{"compound": "Cr3Mn", "space_group": "P4/mmm", "method": "r²SCAN", "real relative permittivity (n² − k²) at 633 nm": 6.7, "optical dielectric constant (imaginary part, 633 nm)": 15}
{"compound": "monoclinic Sr3Cu2Sb4", "space_group": "C2/m", "method": "r²SCAN+rVV10", "real relative permittivity (n² − k²) at 633 nm": 2.6, "optical dielectric constant (imaginary part, 633 nm)": 14}
{"compound": "tetragonal Sr2Pd5Cu2Bi", "space_group": "P4/mbm", "method": "r²SCAN", "average volume per atom [Å³/atom]": 18.8}
{"compound": "orthorhombic Ta5Si", "space_group": "Cmmm", "method": "r²SCAN", "interband part of Im ε(ω) at a photon energy of 3 eV": 15, "interband part of Im ε(ω) at a photon energy of 5 eV": 16}